Calculated properties

GLLB-SC gives PbZrO3 in Amm2 an electron effective mass m* of 0.41 mₑ.